Ta2PtSe7 (C2/m)
functional: r2SCAN+D4
computed band gap: 0.00 eV

Mn2CoSn (Imm2)
functional: r2SCAN meta-GGA
computed band gap: 0.00 eV

Y3Cu5 (010) (Cmcm, orthorhombic)
functional: r2SCAN meta-GGA
vacuum work function: 2.93 eV

Ti4GeSi3 (012) (P21/m, monoclinic)
functional: GGA-PBEsol
vacuum work function: 4.10 eV

Tl24CdZn7Cl40 (I-4m2, tetragonal)
functional: HSEsol
cell volume per atom: 27.5 Å3/atom

Sn6SiO8 (F-43m)
functional: r2SCAN meta-GGA
r2SCAN high-frequency relative permittivity: 5.02

wolframite-type manganese molybdate
functional: r2SCAN+U+rVV10
maximum local moment m_max: 4.09 Bohr magnetons
μ_0M_s: 0.00 T
min(E_non-FM) − E_FM: -7 meV per magnetic atom

La2Ni2In (001) (P4/mbm, tetragonal), slab: large
functional: r2SCAN meta-GGA
DFT-r2SCAN adsorption energy of atomic sulfur: -3.65 eV

YCuOSe (P4/nmm, tetragonal)
functional: GGA-PBEsol
total magnetic moment per atom: 0.00 μB per atom

FeSn4 (P4/mmm, tetragonal)
functional: r2SCAN, for its lowest face
γ_s: 0.55 J/m2
workfunction ϕ: 4.38 eV

CuGeAsTe (Pca21)
functional: r2SCAN meta-GGA
shear modulus: 31 GPa
Young's modulus: 80 GPa

Cd3TeSe2 (Cmc21, orthorhombic)
functional: r2SCAN+rVV10
cell volume per atom: 30.4 Å3/atom